When Σ3 (112)[1-10] symmetric tilt grain boundary of CsCl-structured NiAl with substitutional Ni on Al sites (4.98 solute atoms per nm²) is calculated with r2SCAN meta-GGA (remark: the solute changed the boundary's structure), the closest Ni-Al approach is 2.39 Å, the minimum Ni–Ni separation is 2.47 Å, the Bader partial charge on the Ni solute is -0.73 e and the additional expansion perpendicular to the boundary plane vs. the clean boundary is -0.13 Å.

When Ni substituting for Al at the (101)[010] symmetric tilt grain boundary in θ-CuAl<sub>2</sub> (1.08 solute atoms per nm²) is calculated with r2SCAN meta-GGA (remark: a lower structure of the clean boundary exists), the closest Ni-Al approach is 2.37 Å, the closest Ni-Cu approach is 2.51 Å and the additional expansion perpendicular to the boundary plane vs. the clean boundary is -0.05 Å.